DFT results

HgSiN2 in P3m1 (+1.2% biaxial strain in the (11-20) plane) was studied in MACE-MPA-0 (machine-learned potential), where its energy relative to the unstrained cell equals 3.760 meV/atom and its mean in-plane stress, positive in tension equals 3.992 GPa.

HfTiO4 in P21 (+0.8% biaxial strain in the (001) plane) was studied in PET-OMat-S (machine-learned potential), where its energy relative to the unstrained cell equals 1.632 meV/atom and its mean in-plane stress, positive in tension equals 2.981 GPa.

SnPtS4 in P2/m (-2.25% biaxial strain in the (001) plane, other dimensions held) was studied in PBE+D3(BJ), where its energy relative to the unstrained cell equals 8.738 meV/atom and its mean in-plane stress, positive in tension equals -3.168 GPa.

Within DFT-PBEsol, CdSnS3 in R32 (+1.5% shear strain between [0001] and [11-20]) is found to have an energy relative to the unstrained cell of 0.284 meV/atom and a shear stress of 0.274 GPa.